Calculated properties

1. gas-phase ion-pair formation e⁻ + AsMe2(NEt2) → AsMe(NEt2)⁺ + CH3⁻ + e⁻: r2SCAN-D4//ωB97X-D3(BJ) (remark: not checked against measurements) thermochemical onset at 0 K 8.66 eV
2. the gas-phase dissociative ionization e⁻ + CrO2(OH)(OtBu) → CrO2(OtBu)⁺ + OH + 2 e⁻: B2GP-PLYP-D3(BJ)//ωB97X-D3(BJ) (remark: not checked against measurements) thermochemical onset at 0 K 12.53 eV